Computed values

According to r2SCAN, two-layer pseudowollastonite (CaSiO3) (space group C2/c) (-1% biaxial strain in the (001) plane) has an energy relative to the unstrained cell of 1.011 meV/atom and a mean in-plane stress, positive in tension of -1.241 GPa.